Simulation summary

Q: What does HSE06 give for a neutral Zr vacancy (17-fold site) in Zr5Sn3C [P63/mcm] (36-atom cell) (remark: doubtful: the average over energy may be far from the value at the Fermi level itself, and can even change the other way)?
A: The electronic density of states near the Fermi level (within about 0.4 eV) is 0.454 states/eV per atom.

Task: estimate the HSE06 result for Y replacing Ca (YCa) (7-fold site) in CaGe2 [P-3m1] (substitution level 1/12).
Answer: electronic density of states near the Fermi level (within about 0.4 eV) 0.232 states/eV per atom

Task: estimate the HSE06 result for Zr replacing Ir (ZrIr) in A15 Ti3Ir (substitution level 1/8).
Answer: electronic density of states near the Fermi level (within about 0.4 eV) 0.872 states/eV per atom

Q: What does r2SCAN give for a neutral Bi vacancy (VBi) in Ca4Bi2Sb [I-42d] (calculated in a cell of 28 atoms)?
A: The electronic density of states near the Fermi level (within about 0.4 eV) is 0.358 states/eV per atom.

Q: What does r2SCAN give for Ti2Ni3PdSi2Ge2 [C2]?
A: The electronic density of states near the Fermi level (within about 0.4 eV) is 0.658 states/eV per atom and the E_mix (ref. TiNi2SiGe and TiPd2SiGe, both I4mm) is 15.08 meV atom⁻¹.

Q: What does HSE12 give for a neutral Ca vacancy (VCa) (16-fold site) in Ca3Pt2Ni7 [R-3m] (calculated in a cell of 36 atoms)?
A: The electronic density of states near the Fermi level (within about 0.4 eV) is 0.224 states/eV per atom, the spin polarisation of the electronic states near the Fermi level is 3.42 % and the largest local magnetic moment (spin contribution) is 1.051 Bohr magnetons.

Task: estimate the PBEsol result for Al replacing Ge (AlGe) (9-fold site) in Sc3Pd2Ge4 [C2/m] (substitution level 1/12).
Answer: electronic density of states near the Fermi level (within about 0.4 eV) 0.470 states/eV per atom

Q: What does mBEEF give for Ca substituting for Mg in MgNiAu6 [P4/mmm] (1 in 4)?
A: The electronic density of states near the Fermi level (within about 0.4 eV) is 0.474 states/eV per atom.

Task: estimate the AM05 result for Nb3AlC [Cmcm].
Answer: electronic density of states near the Fermi level (within about 0.4 eV) 0.470 states/eV per atom

Task: estimate the OFR2 result for Au2In2SnSb [P-4m2].
Answer: electronic density of states near the Fermi level (within about 0.4 eV) 0.408 states/eV per atom

Task: estimate the PBEsol result for GaAl4Se7 [Pmn21] (remark: doubtful: the average over energy may be far from the value at the Fermi level itself, and can even change the other way).
Answer: electronic density of states near the Fermi level (within about 0.4 eV) 0.226 states/eV per atom

Task: estimate the LDA result for In3Te4 [R-3m].
Answer: electronic density of states near the Fermi level (within about 0.4 eV) 0.283 states/eV per atom

Task: estimate the LDA result for Cd replacing Cu (CdCu) (4-fold site) in Cu5ZnO8 [I-4m2] (substitution level 1/10) (remark: doubtful: the run may have ended in a false, metastable or unconverged electronic or spin state).
Answer: electronic density of states near the Fermi level (within about 0.4 eV) 0.972 states/eV per atom, net μ_spin per cell 0.021 Bohr magnetons and largest local magnetic moment (spin contribution) 0.002 Bohr magnetons

Task: estimate the mBEEF result for La4O [Pm-3m].
Answer: electronic density of states near the Fermi level (within about 0.4 eV) 1.095 states/eV per atom

Q: What does vdW-DF-cx give for Sc6Zn5Si [Cmmm]?
A: The electronic density of states near the Fermi level (within about 0.4 eV) is 0.728 states/eV per atom.

Task: estimate the r2SCAN result for Re substituting for Cu in T′-La2CuO4 [I4/mmm] (1 in 5) (remark: doubtful: the run may have ended in a false, metastable or unconverged electronic or spin state).
Answer: electronic density of states near the Fermi level (within about 0.4 eV) 0.157 states/eV per atom and spin polarisation of the electronic states near the Fermi level 50.99 %